DFT-r2SCAN run on O vacancy with one H inside, in amorphous InWO (cation ratio In:W = 14:1), q = +1, H–In = 1.88 and 1.91 Å, nearest O at 2.39 Å from H (remark: a learned potential made the glass; this method's wavenumbers just missed their lab check) finished: highest hydrogen mode frequency, harmonic = 1438 1/cm, net charge on H by Bader partitioning = -0.44 e
DFT-r2SCAN run on H_i in a-In-Y-O (In:Y = 5:1), q = -1, H–In = 1.82 and 1.90 Å, nearest O at 2.23 Å from H (remark: a learned potential made the glass; this method's wavenumbers just missed their lab check) finished: highest hydrogen mode frequency, harmonic = 1546 1/cm, net charge on H by Bader partitioning = -0.43 e
DFT-r2SCAN run on interstitial hydrogen in amorphous indium gallium magnesium oxide (In:Ga:Mg = 1:1:1), charge: -1, H–Ga bond: 1.58 Å, H–In bond: 2.23 Å, nearest O to H: 2.47 Å (remark: a learned potential made the glass; this method's wavenumbers just missed their lab check) finished: highest hydrogen mode frequency, harmonic = 1851 1/cm, net charge on H by Bader partitioning = -0.48 e